Simulation summary

CCSD(T)//ωB97X-D3(BJ) gives the gas-phase ion-pair formation e⁻ + SnMe3(SiH3) → SnMe2(SiH3)⁺ + CH3⁻ + e⁻ (remark: not checked against measurements) a thermodynamic threshold (T = 0 K) of 9.33 eV. HSE06 on r²SCAN geometries gives an In atom (bonded to 5 O and 1 H; to 6 O without the defect; 2.01 Å from the defect) at an O vacancy holding two H (charge +2; as one H on metal and a hydroxyl; the missing O was bonded to 1 In and 2 Ga; nearest metals Ga at 1.6 Å, In at 2.1 Å, Ga at 2.7 Å, Ga at 3.0 Å and In at 3.2 Å) in amorphous In-Ga oxide (In:Ga = 1:1) (remark: such values missed their lab check, which had only other elements; a learned potential made the glass) an indium-115 quadrupolar coupling C_Q of 211 MHz. r²SCAN+rVV10 on rescaled rev-vdW-DF2 geometries gives carbon ingress at the (111) face of rhodium (1.8 C atoms/nm², from the lowest-energy site within 2.15 Å below the surface to the lowest-energy site at a depth of 2.15–4.3 Å) (remark: the slab may have a lower magnetic state) an overall electronic energy barrier (w/o ZPVE) of 2.67 eV. r²SCAN predicts that an In atom (bonded to 5 O; to 6 O without the defect; 2.96 Å from the defect) at an O vacancy holding two H (charge 0; as two H on metals; the missing O was bonded to 2 In, 1 Ga and 1 Zn; nearest metals Ga at 1.7 Å, Zn at 2.1 Å, In at 2.5 Å, In at 2.8 Å and Ga at 2.9 Å) in a-InGaZnO4 at a low density of 5.53 g/cm³ (remark: such values missed their lab check, which had only other elements; a learned potential made the glass) has an indium-115 quadrupolar coupling C_Q of -155 MHz and an asymmetry η_Q of the quadrupole coupling tensor of 0.51. PBEsol predicts that zinc blende AlN with Gd on 4.17% of the cation sites (stress-free, one quasi-random Al46Gd2N48 cell) (remark: not checked against measurements) has a unit-cell parameter a of 4.415 Å. PBE0-D3(BJ) on r²SCAN+rVV10 geometries predicts that one H2 molecule in Al2SiO5 with an amorphous structure (energetically preferred site in one glass model, centered 2.57 Å from the nearest atom of the unperturbed network, closest approach H–O at 2.38 Å) (remark: not checked against measurements; a learned potential made the glass) has an E(host + dissolved gas) − E(host) − E(free gas) of 0.00 eV. scalar-relativistic Hartree-Fock gives a neutral B atom interacting with a neutral Sc atom in vacuum (lowest state found, impact parameter b = 0, vs. E_cm) (remark: not checked against measurements) a minimum interatomic separation R_min in a collision at 1 eV of 1.682 Å, a minimum interatomic separation R_min in a collision at 3 eV of 1.541 Å, a minimum interatomic separation R_min in a collision at 10 eV of 1.218 Å, a minimum interatomic separation R_min in a collision at 30 eV of 0.948 Å, a minimum interatomic separation R_min in a collision at 100 eV of 0.715 Å and a minimum interatomic separation R_min in a collision at 300 eV of 0.497 Å. PBEsol on r²SCAN+rVV10 geometries predicts that a (100) superlattice of anatase TiO2 and SnO2 (1 and 1 cation planes in turn, stress-free, space group Pmma, the ideal anatase cell's axes) (remark: not checked against measurements) has a site-averaged aa component of the O Born effective charge tensor of -2.65 e, a mean Born effective charge Z*_bb of O of -2.56 e and an average c-axis Born charge of oxygen of -2.43 e. detailed balance with unit sticking on rev-vdW-DF2 gives C2H4 adsorbed on the N-terminated (10-11) surface of ε-TaN (remark: this method missed its lab check on binding energies) a log10 k_des(200 °C) in s⁻¹ of -4.9, a log10 k_des(300 °C) in s⁻¹ of -1.1 and a log10 k_des(400 °C) in s⁻¹ of 1.5. transition-state theory on rev-vdW-DF2//r²SCAN+rVV10 gives the reaction [C4H9S]* + SiH3(NiPr2) → NiPr2* + [C4H9S]SiH3 (SiH3(NiPr2) = (diisopropylamino)silane) at a full inhibitor layer of butanethiol (bound by BuSH → C4H9S* + ½ H2; 6.1 per nm²), less one molecule per cell, on clean (111) facet of Cu (1.48 nm² surface unit cell, gas-phase pressure of 10 Pa) (remark: not checked against measurements; a surface atom is drawn up, over an unknown barrier; from a constrained structure, not a true saddle; with estimated vibrations) a log10 of the rate constant from the adsorbed state in s⁻¹ at 250 °C of -20.5. LAK on r²SCAN geometries predicts that an O atom (bonded to 3 Zn; to 4 Zn without the defect; 3.53 Å from the defect) at interstitial H (charge +1; as a hydroxyl; nearest metals Zn at 2.5 Å, Zn at 2.5 Å, Zn at 2.5 Å, Zn at 2.9 Å and Ga at 2.9 Å) in a-GaZnO (Ga:Zn = 1:2) (remark: such values missed their lab check; a learned potential made the glass) has a ¹⁷O quadrupolar coupling constant C_Q of 4.71 MHz. RPBE//r²SCAN+rVV10 gives the reaction OH(surface) + HF(g) → F(surface) + H2O(g) on α-quartz SiO2(0001) surface bearing 9.7 geminal silanols per nm², with 6.3 OH per nm² then replaced by F (A = 1.44 nm² per surface cell) (remark: not checked against measurements) a mean differential reaction energy over the range from zero to this coverage of -0.30 eV and an interval-averaged reaction energy (coverage from 3.5/nm² to the current coverage) of -0.32 eV. rev-vdW-DF2 predicts that the reaction IrH(PF3)3* → IrH(PF3)2* + PF3* on Si-terminated IrSi(011) (axes b < a < c) (remark: this method puts whole depositions too far uphill) has a reaction energy for separately adsorbed reactants and products of -0.85 eV. r²SCAN+rVV10//rev-vdW-DF2 predicts that the surface reaction MoHCl3_ads → MoCl3_ads + H_ads on single-crystal Mo(110) (remark: this method puts whole depositions too far uphill) has a reaction energy for separately adsorbed reactants and products of 0.50 eV. PBEsol predicts that a substitutional As impurity at the Si site (As_Si) in fluorite-type NiSi2 (remark: not checked against measurements) has a change in defect formation energy at -1.5% volumetric strain under hydrostatic deformation of 78 meV, a change in defect formation energy at +1.5% volumetric strain under hydrostatic deformation of -76 meV, a formation energy shift under -2% in-plane biaxial strain on (001) of 85 meV, a formation energy shift under +2% in-plane biaxial strain on (001) of -26 meV, a strain-induced shift in formation energy, uniaxial stress along [100], ε = -1% of 12 meV and a strain-induced shift in formation energy, uniaxial stress along [100], ε = +1% of -6 meV. transition-state theory on RPBE//r²SCAN+rVV10 gives the etch step (*N)3Si(OH) + H2O(g) → (*N)2Si(OH)2 + *NH (H2O breaking the Si-N back bond, with a neighbouring group of the surface as the proton's relay) on amorphous Si3N4 functionalized with NH2 (4.3/nm²) and NH (4.3/nm²) (at the Si atom initially bonded to one O (1.65 Å) and three N (1.74, 1.75, 1.77 Å), 1.75 Å bond cleaved, 1.16 nm² surface cell) (remark: r2SCAN+rVV10 missed its lab check on barriers; its edge-sharing tetrahedra may be unusually reactive; one patch of a glass that a learned potential made; one site of one small amorphous model; the surface is metastable, as it has a lower form) a log10 of the reaction rate per free site in s⁻¹ from the gas phase at 1 Torr and 25 °C of -35.1, a log10 of the reaction rate per free site in s⁻¹ from the gas phase at 1 Torr and 250 °C of -19.3 and a log10 of the reaction rate per free site in s⁻¹ from the gas phase at 1 Torr and 600 °C of -10.8.